underdense amorphous InGaZnO4 of density 4.75 g/cm³, Ga atom (bonded to 4 O; 3.20 Å from the defect) at an O vacancy holding one H (charge -1; as H on metal; the missing O was bonded to 1 In, 1 Ga and 1 Zn; nearest metals Zn at 1.6 Å, Ga at 2.0 Å, In at 2.5 Å, Ga at 3.2 Å and Zn at 3.7 Å) by DFT (r2SCAN) (remark: not checked against measurements; a learned potential made the glass; metals trap two of the electrons, and in HSE06 such forms are almost never as stable as charge +1; without the cell's charged background, about 0.2 eV higher per unit of positive charge; with the core hole its sign may differ) -> initial-state Ga 1s binding-energy shift (relative to its element's mean in the defect-free film) 0.06 eV, initial-state Ga 1s binding-energy shift (relative to the same atom without the defect) -0.41 eV